First-principles data

Al2PtPdNi2Ti2 [P-4m2, No. 115] / r²SCAN / principal EFG component V_zz at the Pt site 0.39 ×10²¹ V/m² / platinum electric field gradient (EFG) asymmetry parameter 0.00 / aluminum electric field gradient (EFG) asymmetry parameter 0.83
Ti3RhIr2 [P4/mmm] / r²SCAN / principal EFG component V_zz at the Ir site 3.98 ×10²¹ V/m² / iridium electric field gradient (EFG) asymmetry parameter 0.00 / unsigned quadrupole coupling constant (QCC) of Ir 78.6 MHz / highest nuclear quadrupole resonance frequency of iridium 39.3 MHz